Computed values

r2SCAN run on MgAuZn3 (P21/m), 197Au Mössbauer spectrum finished: quadrupole splitting ΔEQ of Au = -1.98 mm/s, principal component of the electric field gradient at the gold site = -18.5 ×10²¹ V/m², EFG asymmetry parameter η at the Au site = 0.25
r2SCAN run on LaPdAuSi2 (I-4m2, #119), 197Au Mössbauer spectroscopy finished: quadrupole splitting ΔEQ of Au = -0.43 mm/s, principal component of the electric field gradient at the gold site = -4.07 ×10²¹ V/m², EFG asymmetry parameter η at the Au site = 0.00